compound; space group; system; theory; remark; substitution energy [eV]
MgZnSeTe; R3m; Sb_Se, 1 of 7 replaced; DFT-HSE06; doubtful: it includes the strain energy of another functional's geometry; 3.2
cubic dititanium carbide; -; Y_Ti, 1 of 32 replaced; DFT-PBEsol; -; 1.6
Pd5Au6; C2/m; Cu substituting for Pd (next to 6 Au and 6 Pd), 1 in 15; optPBE-vdW; doubtful: it includes the strain energy of another functional's geometry; -0.1
CuCrO2 (cuprous chromite); Cmcm; Cd_Cu, 1 of 8 replaced; MS1; doubtful: it includes the strain energy of another functional's geometry; 1.3
La2ZnN2; I4/mmm; O substituting for N, 1 in 10; DFT-PBEsol; -; -3.0
NiSi (nickel monosilicide); Pmmn; Mg_Ni, 1 of 16 replaced; DFT-HSE06; doubtful: it includes the strain energy of another functional's geometry; 3.0
YScIn2N4; P2/m; Ti_Sc, 1 of 4 replaced; DFT-r2SCAN; doubtful; 1.8
defect stannite zinc gallium selenide; I-42m; Si_Ga, 1 of 10 replaced; vdW-DF3-opt1; doubtful: it includes the strain energy of another functional's geometry; 1.6
BaYBSe4; P21/m; Cl substituting for Se (site 1 of 3), 1 in 16; r2SCAN+D3(BJ)-ATM; -; -0.4
Ca2Ni4AlSi3; C222; Pb_Si (4-fold site), 1 of 9 replaced; PET-OMAD-S (machine-learned potential); -; 1.5
Y2ScAlO6; P21/c; Lu_Y, 1 of 8 replaced; AM05; doubtful: it includes the strain energy of another functional's geometry; 0.3
Ni3In; P63/mmc; Cd_In, 1 of 6 replaced; DFT-r2SCAN; -; 0.8